Task: estimate the DFT-HSE06 result for MnGeO4 (I4_1md).
Answer: calculated electronic band gap 2.46 eV

Task: estimate the DFT-r2SCAN result for BeF2 (I-43m).
Answer: calculated electronic band gap 9.12 eV